Simulation summary

compound	space group	system	expt.	theory	remark	electron affinity χ [eV]
HgZnS₂ (010)	Pna2₁	t_film = 7.9 Å	-	EV93	-	3.67
InSb₂Se (010)	P1̄	t_film = 20.9 Å	-	LDA	-	4.33
In3GaTe4	-	sheet	-	PBEsol	doubtful	4.01
aluminum antimonide (100)	P4₂/mnm	t_film = 7.5 Å	AlSb (zincblende, F-43m): electron affinity 3.64 eV (300 K)	r²SCAN	-	4.57
CuBiS₂ (112̄0)	R3̄m	t_film = 10.4 Å	-	WC	-	4.33
Y₂Cu₂GeSn (112̄0)	P3m1	t_film = 4.4 Å	-	r2SCAN+SOC	-	3.37
AgInHfS₃ (110)	Cmcm	t_film = 3.5 Å	-	MS0	-	4.45
Li₃SbNi₂O₆ (010)	C2/m	t_film = 4.5 Å	-	r2SCAN+SOC	-	4.21
YWN₃ (001)	Cmcm	t_film = 9.0 Å	-	PBEsol	-	5.00
Tl₂ReCl₂Br₄ (001)	C2/m	t_film = 5.9 Å	-	optB88-vdW	not the ground state	4.93
ZnIn₂SnSb₄ (100)	I4̄2m	t_film = 6.4 Å	-	LDA	-	4.66
Ca₂ZnNAs (010)	P2₁/m	t_film = 7.6 Å	-	PBEsol	-	2.73
ZnBi₂O₄ (010)	C2/m	t_film = 3.4 Å	-	BEEF-vdW	-	3.77
ReOF₂	-	Bi on the Re site (Bi_Re) in a sheet, substituted fraction x = 1/8	-	HSE06	doubtful	6.37
SbSeO	C2	sheet, 2 layers	-	PBEsol	-	3.62
Y4N2S2Se	C2/m	(010) surface, 7.6 Å film	-	HSE06	-	2.46